dehydrated amorphous SiO2 with 1.4 free OH groups per nm² and strained, exposed Si atoms, reaction O-H* + SiMe3(NMe2) → O-SiMe3* + HNMe2 (SiMe3(NMe2) = (dimethylamino)trimethylsilane), in-plane cell area 1.45 nm², pressure of the gas 10 Pa
functional: transition-state theory on rev-vdW-DF2//r2SCAN+rVV10
remark: this method missed its lab check on sticking probabilities; one patch of a glass that a learned potential made; the slab has a lower form; with estimated vibrations
lg(k/s⁻¹) for the reaction starting from the adsorbed state, 250 °C: 2.2

amorphous Si3N4 with 4.3 NH2 and 4.3 NH per nm², reaction [C5HF6O2]* + HfCl4 → Cl* + [C5HF6O2]HfCl3 at a full inhibitor layer of hexafluoroacetylacetone (enol) (bound by Hhfac + NH2* → C5HO2F6* + NH3; 1.7 per nm²), less one molecule per cell,, 1.16 nm² cell, gas at 10 Pa
functional: transition-state theory on rev-vdW-DF2//r2SCAN+rVV10
remark: not checked against measurements; from a constrained structure, not a true saddle; its edge-sharing tetrahedra may be unusually reactive; one patch of a glass that a learned potential made; other bonds change too; the slab has a lower form; with estimated vibrations
lg(k/s⁻¹) for the reaction starting from the adsorbed state, 250 °C: -5.7